Crystal  System  Functional  Remark  ⁶⁷Zn quadrupolar coupling constant C_Q [MHz]
amorphous GaZnO_x (Ga/Zn = 5/1)  Zn atom (bonded to 4 O at 1.89 to 2.01 Å) (the higher in coupling of 2 such), sample 5, generated by quenching, no defect introduced  r²SCAN with semicore states  such values missed their lab check; a learned potential made the glass  -13.0